Simulation summary

With r²SCAN, we obtain for the recoil ejection of Mo from the surface of (100)-oriented molybdenum with 7.6 × 10¹⁴ sulfur atoms/cm² added to its bare surface (outward normal kick, Mo site with 9 Mo-Mo and 4 Mo-S bonds to the surface, 1.25 Å down from the uppermost atom, 0.79 nm² surface cell at 0 K) (remark: this method missed its lab check on differences between elements' cohesive energies) a rigid dissociation energy for loss of neutral Mo (no atoms relaxed) of 6.79 eV.
Calculations on the recoil ejection of HfF from the surface of (-111) facet of monoclinic HfO2, bare before replacement of O by 2 F at 1.5 nm⁻² (outward kick normal to the surface on all of HfF including shared ligands, 6 Hf-O and 1 F-Hf bonds to the surface, Hf 1.93 Å below the highest atom, A = 1.31 nm², T = 0 K) with r2SCAN+rVV10 on r2SCAN geometries (remark: not checked against measurements) yield a neutral HfF removal energy at frozen geometry of 21.89 eV.